Crystal	Case	Method	Remark	Quadrupole coupling C_Q of ¹⁷O [MHz]	Field-gradient asymmetry η
a-InGaZnO4 obtained at a quenching rate of 3 K ps⁻¹	O atom (bonded to 3 In and 1 Ga; 3.84 Å from the defect) at an O vacancy (charge 0; the missing O was bonded to 3 In; nearest metals In at 1.7 Å, In at 2.1 Å, In at 2.4 Å, Ga at 2.9 Å and Ga at 3.5 Å)	r2SCAN	such values missed their lab check; a learned potential made the glass	1.72	0.87